Computed values

Within GW (G₀W₀@PBE), SnGeO4 (space group #65) is found to have a calculated band-gap energy of 2.6 eV.